Simulation summary

[HSE06 hybrid DFT] wurtzite aluminum nitride, N_i-Si_Al pair, charge +1, spin 1/2, about Cs symmetry, nucleus: Al with 4 N at 1.87 to 1.89 Å, 4.21 Å from the atom with the most spin, mean of 2 alike (remark: the isotropic part lacks core polarization): a_iso(²⁷Al) = 3.70 MHz, ²⁷Al anisotropic hyperfine constant b (A∥ = a + 2b) = 0.50 MHz
[HSE06 hybrid DFT] theta-Al2O3 (C2/m), F on O's site next to Hf on Al's site, charge -1, spin 1/2, on the O site with 3 Al at a mean 1.83 Å and the Al site with 6 O at a mean 1.93 Å, about C1 symmetry, nucleus: Al with 6 O at 1.85 to 1.98 Å, 3.15 Å from the atom with the most spin (remark: the isotropic part lacks core polarization): a_iso(²⁷Al) = 29.8 MHz, ²⁷Al anisotropic hyperfine constant b (A∥ = a + 2b) = 1.11 MHz